Computed values

interstitial O near the interface of amorphous Al2O3 on amorphous In3GaZn2O8, 2.6 Å into the amorphous In3GaZn2O8 from interface 2, bonded to 1 O + 1 Zn at charge +1, bonded to 1 Ga + 1 In + 1 Zn at charge -2 / HISS (remark: one site in one model; not converged with the cell's size; the same calculation in HSE06 missed its lab check) / transition level above valence band of amorphous In3GaZn2O8 (+1/0): 1.49 eV